First-principles data

gaseous SiMe3(OAc), name: (acetato)trimethylsilane by binary-encounter-Bethe (BEB) theory on Hartree-Fock orbitals with an ωB97M-V threshold (remark: this method missed its lab check) → peak electron-impact total ionization cross section (TICS) 18.2 Å²
gaseous SnClBr, name: bromochlorotin by binary-encounter-Bethe (BEB) theory on Hartree-Fock orbitals with an ωB97M-V threshold (remark: this method missed its lab check) → peak electron-impact total ionization cross section (TICS) 11.2 Å²